Formula  Symmetry  Case  Method  Result
N4SrWZn2  No. 121  T/K = 300  DFT (r2SCAN)  κL 7.0 W/mK; κ_lat without phonon-isotope scattering 7.1 W/mK; lattice thermal conductivity at a grain size of 100 nm 4.7 W/mK; thermal diffusivity due to phonons 2.9 mm²/s; volumetric specific heat at constant volume 2.39 MJ/(m³ K); anharmonic phonon line width in % of frequency (heat-capacity-weighted average) 2.6
B2C2La  No. 127  -  DFT (r2SCAN)  u_rms of La along c at 298 K 0.064 Å; r.m.s. amplitude of thermal vibration of La transverse to the c-axis at T = 298 K 0.064 Å; u_rms of B along c at 298 K 0.078 Å; r.m.s. amplitude of thermal vibration of B transverse to the c-axis at T = 298 K 0.057 Å; u_rms of C along c at 298 K 0.082 Å; r.m.s. amplitude of thermal vibration of C transverse to the c-axis at T = 298 K 0.055 Å
InS  No. 58  T/K = 300  DFT (r2SCAN)  lattice thermal conductivity along the a axis 3.2 W/mK; lattice thermal conductivity along the b axis 6.6 W/mK; LTC along the c-axis 9.4 W/mK
A15 GeMo3  -  -  DFT (r2SCAN)  ΔSC 0.19 meV; relative spread of the superconducting gap 37 %; London penetration depth λL 41 nm; SC coherence length (ξ) 480 nm; renormalized Sommerfeld coefficient γ0(1 + λep) 6.6 mJ/(K² mol of formula units); DOS at EF summed over both spin channels 0.48 per eV per atom